- PtAuTe3 [P21/m, no. 11]: hybrid DFT (HSE06) calculated band gap 0.00 eV
- ordered Sr0.5Ca0.5AgCl3 [R3, no. 146]: hybrid DFT (HSE06) calculated band gap 4.07 eV
- Mg3AsP [P21/m, no. 11]: hybrid DFT (HSE06) calculated band gap 2.16 eV
- In3S4 [Fd-3m, no. 227]: hybrid DFT (HSE06) calculated band gap 0.00 eV